formula	case	theory	remark	stable charge state q at EF = EV (4H-SiC) [e]	equilibrium charge state at EF = EC in 4H-SiC [e]
interstitial C near the interface of nitrided SiO2 on the polar faces of 4H-SiC	0.4 Å into the 4H-SiC from interface 1, the Si face, (0001), of 4H-SiC against nitrided SiO2, bonded to 4 Si at charge +2, bonded to 4 Si at charge -2	HSE	one site in one model; shallow levels aren't counted; the defect moves or rebonds away from this site; a charge may be bound only by the small cell; its depth differs with its charge	2	-2